Calculated properties

When V_C (q = 0) (site 4 of 6) in PbSi5C6 [P3m1] (36-atom host supercell, chemical potentials taken from the elemental phases) is calculated with PBE+D3 (remark: doubtful: it includes the strain energy of another functional's geometry), the defect formation energy is 4.07 eV.

We ran MACE-MPA-0 (machine-learned potential) on a neutral Ta-on-Nb antisite in Ta7Nb [Im-3m] (32-atom cell, Ta-rich) and found that its defect formation energy is 0.00 eV.

We ran optB88-vdW on a neutral Ti vacancy in TiSi2C3 [I-4m2] (54-atom cell, from the pure elements) (remark: doubtful: it includes the strain energy of another functional's geometry) and found that its defect formation energy is 6.93 eV.

When W_Cr (q = 0) in WCrS2Se2 [P3m1] (24-atom host supercell, chemical potentials taken from the elemental phases) is calculated with LDA (remark: doubtful: it includes the strain energy of another functional's geometry), the defect formation energy is -0.32 eV.

When V_O (q = 0) (4-fold site) in NaLiNb2O6 [R3] (40-atom host supercell, chemical potentials taken from the elemental phases) is calculated with PBEsol, the defect formation energy is 5.86 eV.

We ran optB88-vdW on a neutral Ir vacancy in LaIrSi3 [I4mm] (45-atom cell, from the pure elements) (remark: doubtful: it includes the strain energy of another functional's geometry) and found that its defect formation energy is 3.53 eV.

We ran LDA on a neutral Se-on-S antisite (site 5 of 5) in Mo4S5SeTe2 [P3m1] (36-atom cell, from the pure elements) (remark: doubtful: it includes the strain energy of another functional's geometry) and found that its defect formation energy is 0.63 eV.

When V_Se (q = 0) (site 1 of 3) in Hf3ZrS5Se3 [Cm] (24-atom host supercell, chemical potentials taken from the elemental phases) is calculated with PBE+D3(BJ), the defect formation energy is 3.67 eV.

We ran SevenNet-0 (machine-learned potential) on Li_i (q = 0) in CuAu-ordered InGaSb2 [P-4m2] (32-atom host supercell, chemical potentials taken from the elemental phases) and found that its defect formation energy is -0.55 eV.

We ran PBEsol on a neutral Ga-on-Te antisite in InGaTe2 [R-3m] (28-atom cell, from the pure elements) and found that its defect formation energy is 0.68 eV.

We ran SevenNet-l3i5 (machine-learned potential) on V_Ge (q = 0) in Ti2SiGe [P2/m] (24-atom host supercell, chemical potentials taken from the elemental phases) and found that its defect formation energy is 1.15 eV.

When a neutral C vacancy in rock-salt TiC [Fm-3m] (32-atom cell, Ti-rich) is calculated with RPBE (remark: doubtful: it includes the strain energy of another functional's geometry), the defect formation energy is -1.03 eV.